At the TASK level, trigonal Lu₃PBi₂ [P3̄m1, #164] shows a DOS within ~0.2 eV of E_F of 0.125 states/eV per atom.